DFT results

Calculations on the point defect H_N in Al7BN8 [Cm] (ordered alloy, lattice site 2a, coordination shell B ×1, Al ×3 at avg. 1.83 Å) with r2SCAN with HSE06 band edges (remark: the carriers may be the host's own; a charge may not be stable; the host's gap may be too narrow) yield a transition level above valence band (0/-1) of 4.64 eV and a transition level below conduction band (0/-1) of 0.44 eV.
Calculations on the point defect P_Al in alpha-aluminum(III) oxide [R-3c] (net spin moment: 1 μB for charge -3, 0 μB for charge -4) with r2SCAN (remark: one charge is never the lowest (negative U); an unsure charge correction; this method missed its lab check) yield a transition level above valence band (-3/-4) of 6.39 eV and a transition level below conduction band (-3/-4) of 0.76 eV.
Calculations on La on Hf's site next to a vacancy of O in monoclinic HfO2 [P21/c] (on the O site with 3 Hf neighbours at a mean 2.08 Å, net spin 1 μB at charge 0 and 0 μB at charge -1) with DD-r2SCAN yield a transition level above valence band (0/-1) of 5.12 eV and a transition level below conduction band (0/-1) of 1.46 eV.
Calculations on the point defect Li_i in cubic diindium trioxide with HSE06 + a hydrogenic model with r2SCAN's band mass (remark: a lower state may be missing; the host's gap may be too narrow; this method missed its lab check) yield a transition level above valence band (+1/0) of 2.58 eV and a transition level below conduction band (+1/0) of 0.03 eV.
With DD-RSH-CAM, we obtain for the point defect Ni_i in aluminium arsenide (remark: a lower state may be missing; less sure for a partly filled d or f shell; this method missed its lab check) a transition level above valence band (+2/+1) of 0.62 eV and a transition level below conduction band (+2/+1) of 1.61 eV.
Calculations on the point defect Ti_Al in YAl3N4 [Cm] (chemically ordered alloy, 2a site, 4 N neighbors, mean bond length 1.95 Å) with DD-RSH-CAM (remark: less sure for a partly filled d or f shell; this method missed its lab check) yield a transition level above valence band (+1/0) of 3.22 eV and a transition level below conduction band (+1/0) of 1.05 eV.
With HSE06, we obtain for the point defect Va_O in cassiterite (tin(IV) oxide) (lowest-energy structure taken separately for each charge) (remark: not checked against measurements) a transition level above valence band (+1/0) of 2.47 eV, a pressure coefficient of the transition level's height above the valence band (+1/0) of -5 meV/GPa and a pressure coefficient of the transition level's depth below the conduction band (+1/0) of 60 meV/GPa.
Calculations on the Si_Ga–Va_N center in gallium mononitride (net magnetization 1 μB (q = +3), 0 μB (q = +2), metastable geometry for q = +3) with HSE06 (remark: one charge is never the lowest (negative U); the pair isn't bound at some charges) yield a transition level above valence band (+3/+2) of 0.09 eV and a transition level below conduction band (+3/+2) of 3.13 eV.
With DD-PBE0 on r2SCAN geometries, we obtain for an Mo atom inserted into amorphous TiO2 (averaged over the lowest-energy site in each cell) (remark: not checked against measurements; a learned potential made the glass; charge or spin leaves the guest in some cells; an electronic state is unsure) a transition level above valence band (+5/+4) of 2.91 eV and a transition level above valence band (+4/+3) of 3.09 eV.
With HSE06, we obtain for the point defect Pt_i in zinc blende carborundum (remark: a lower state may be missing; spin-orbit coupling matters here, and is left out; less sure for a partly filled d or f shell; this method missed its lab check) a transition level above valence band (+2/+1) of 0.84 eV, a transition level below conduction band (+2/+1) of 1.39 eV, a transition level above valence band (+1/0) of 1.18 eV and a transition level below conduction band (+1/0) of 1.05 eV.
With r2SCAN, we obtain for the point defect Ca_Zr in m-zirconium(IV) oxide (net spin moment: 1 μB for charge -1, 0 μB for charge -2) (remark: one charge is never the lowest (negative U); this method missed its lab check) a transition level above valence band (-1/-2) of 0.24 eV and a transition level below conduction band (-1/-2) of 3.91 eV.
Calculations on interstitial C next to interstitial H in diamond cubic Si [Fd-3m] (in its lowest form at each charge) with DD-r2SCAN yield a transition level above valence band (0/-1) of 1.05 eV, a pressure coefficient of the transition level's height above the valence band (0/-1) of -20 meV/GPa and a pressure coefficient of the transition level's depth below the conduction band (0/-1) of 3 meV/GPa.
Calculations on an adatom of Al on free-standing monolayer GaSe with HSE06 (remark: one charge is never the lowest in HSE06 (negative U); such values missed their lab check) yield a transition level above valence band (+1/0) of 2.19 eV, a transition level below conduction band (+1/0) of 0.65 eV, a transition level relative to the vacuum level (+1/0) of -4.12 eV, a transition level above valence band (0/-1) of 2.19 eV, a transition level below conduction band (0/-1) of 0.66 eV and a transition level relative to the vacuum level (0/-1) of -4.12 eV.
With HSEsol, we obtain for the point defect Pt_Si in alpha-quartz silicon(IV) oxide (lowest-energy structure taken separately for each charge) (remark: the spin is unsure; not checked against measurements) a transition level above valence band (+1/0) of 1.34 eV, a pressure coefficient of the transition level's height above the valence band (+1/0) of 189 meV/GPa and a pressure coefficient of the transition level's depth below the conduction band (+1/0) of -85 meV/GPa.
With DD-RSH-CAM, we obtain for the point defect Ag_Al in ordered In0.25Al0.75P [P-43m] (alloy with ordered site occupancies) (remark: less sure for a partly filled d or f shell) a transition level above valence band (+1/0) of 0.23 eV, a transition level below conduction band (+1/0) of 2.32 eV, a transition level above valence band (0/-1) of 0.87 eV, a transition level below conduction band (0/-1) of 1.68 eV, a transition level above valence band (-1/-2) of 1.29 eV and a transition level below conduction band (-1/-2) of 1.26 eV.
Calculations on the point defect Cu_Ge in rutile germanium(IV) oxide (lowest-energy structure taken separately for each charge) with HSE06 (remark: not checked against measurements) yield a transition level above valence band (0/-1) of 0.35 eV, a pressure coefficient of the transition level's height above the valence band (0/-1) of -6 meV/GPa and a pressure coefficient of the transition level's depth below the conduction band (0/-1) of 59 meV/GPa.